Simulation summary

We ran TASK on r2SCAN geometries on Zn2SnO4 (P4122) with Ta on 6.25% of the Zn sites (1.5×10²¹ cm⁻³) (periodic array of neutral dopants, site beside 6 O, at the undoped r2SCAN lattice, site symmetry 1, no spin-orbit coupling) (remark: not checked against measurements; its carriers are neither clearly free nor bound) and found that its calculated second-lowest majority-spin impurity band in the forbidden gap, mean energy relative to the valence band edge is 1.96 eV, its calculated minimum energy of the second-lowest majority-spin defect band within the gap, measured from the valence-band edge is 1.71 eV, its calculated E<sub>top</sub> of the second-lowest majority-spin gap impurity band, referenced to E<sub>V</sub> is 2.03 eV, its filling of the second-lowest majority-spin dopant-induced band in the gap is 100 %, its share on Ta of the second-lowest majority-spin impurity band in the gap is 8 % and its percentage of the second-lowest-energy majority-spin dopant-induced gap band residing on atoms next to tantalum is 34 %.